{"compound": "InGaAsSb", "space_group": "R3m", "system": "neutral Sb antisite on the As site, 28 atoms per supercell, pure elements as reference", "method": "PBEsol", "defect formation energy [eV]": 0.4}
{"compound": "cubic zinc monosulfide", "system": "neutral interstitial O atom, 32 atoms per supercell, pure elements as reference", "method": "PBEsol", "defect formation energy [eV]": 0.2}